Simulation summary

HfZn₃Ga₃ in R-3m by r2SCAN+SOC => near-Fermi-level density of states (DOS, window half-width ≈ 0.4 eV) 0.269 states/eV per atom
Mg3Y4Bi in R-3m, (11-20) surface, 10.6 Å film by WC => work function φ 3.0 eV
ZnN₂H₄Te in P2₁, neutral vacant hydrogen site (site 4 of 4), supercell of 32 atoms by r2SCAN+rVV10 => net spin magnetisation per cell 1 μB
ordered RhAs₀.₅Sb₀.₅(001) surface in P2₁/c, 5.8 Å thick film by DFT (r2SCAN) => ⟨dNN⟩ 2.428 Å, slab thickness d between the centres of the outermost atoms 5.226 Å, shortest interatomic distance 2.342 Å
MgBeSn₂As₄ in I-4 by DFT (r2SCAN) => unit-cell edge length a 5.810 Å, c-axis lattice parameter 11.77 Å, calculated density 4.769 g/cm³, ⟨dNN⟩ 2.415 Å, mean separation ⟨d⟩ between tin and its 4 closest neighbors 2.629 Å
Mn₂Ni₃Ge in R-3m, neutral oxygen in an interstitial position, supercell of 24 atoms by hybrid DFT (HSE06) => near-Fermi-level density of states (DOS, window half-width ≈ 0.4 eV) 0.341 states/eV per atom, spin polarisation near the Fermi level -22.23 %, net spin magnetisation per cell 38.81 μB, largest on-site spin moment 4.245 μB
delta-Sb₂Te, cobalt-for-antimony substitution (site 3 of 3), substituted fraction x = 1/24 by MS-PBEl (remark: doubtful: it includes the strain energy of another functional's geometry) => ΔE_sub 1.4 eV
Co8Pt3 in C2/m, (100) surface, 11.7 Å film by r2SCAN+rVV10 => near-Fermi-level density of states (DOS, window half-width ≈ 0.2 eV) 0.791 states/eV per atom, spin polarisation near the Fermi level -69.05 %, largest on-site spin moment 2.183 μB
Hg₇Se₂Te₅ in Cm by PET-OMAD-S (machine-learned potential) => ΔHf -0.1 eV/atom
AlB2-type MoB₂, zirconium-for-molybdenum substitution, doped with 25% zirconium by DFT (LDA) => near-Fermi-level density of states (DOS, window half-width ≈ 0.4 eV) 0.391 states/eV per atom
Mo2STe3 in P3m1, neutral O interstitial, 36-atom cell, from the pure elements by rVV10 => E_f 0.6 eV
Fr₂MgF₄(100) surface in I4/mmm, 8.4 Å thick film by HISS => calculated VBM–CBM gap 7.1 eV
HfZrAsP in P-6m2, (11-20) surface, 5.5 Å film by PET-OMat-S (machine-learned potential) => specific surface energy 1.6 J/m^2
CaMg3Zn in P21/m, (010) surface, 6.4 Å film by HISS (remark: doubtful: it includes the strain energy of another functional's geometry) => specific surface energy 0.7 J/m^2
TaWN₂(110) surface in Cmc2₁, 8.1 Å thick film by BEEF-vdW => work function φ 4.1 eV
SrMg₈Zn₄ in I4/mmm by hybrid DFT (HSE06) => near-Fermi-level density of states (DOS, window half-width ≈ 0.4 eV) 0.342 states/eV per atom
Rh₃BSn in I4/mcm, gallium-for-tin substitution, substituted fraction x = 1/6 by optB88-vdW (remark: doubtful: it includes the strain energy of another functional's geometry) => ΔE_sub -0.8 eV
SrO₃(010) surface in Aea2, 12.9 Å thick film by sX-LDA => calculated Eg^dir 4.521 eV
Co₂AgAl₂ in R3m, gallium-for-aluminum substitution (next to 3 Ag, 6 Al and 3 Co), substituted fraction x = 1/14 by SOGGA => largest on-site spin moment 1.199 μB
MgPbF₆(11-20) surface in R-3, 10.6 Å thick film by PET-OMat-S (machine-learned potential) => specific surface energy 0.6 J/m^2
Chevrel-phase Mo₃Te₄, hafnium-for-molybdenum substitution, substituted fraction x = 1/12 by DFT (PBEsol) => ΔE_sub -0.5 eV
AsP₃ in R3, neutral vacant phosphorus site, supercell of 36 atoms by DFT (PBEsol) (remark: doubtful: the moment doesn't fit the electron count, so bands are partly filled on this k-mesh) => net spin magnetisation per cell 0.666 μB, largest on-site spin moment 0.120 μB
ordered Y₂Sn₀.₅Si₀.₅S in I-4m2 by vdW-DF => ΔHf -1.5 eV/atom
InSiTe₃, neutral vacant indium site in a sheet, supercell of 30 atoms by DFT (r2SCAN) (remark: doubtful: the moment doesn't fit the electron count, so bands are partly filled on this k-mesh) => net spin magnetisation per cell 2.016 μB, largest on-site spin moment 0.154 μB